Task: estimate the r²SCAN result for Pb3Ir3O11 (space group Pn-3).
Answer: theoretical band gap 0.00 eV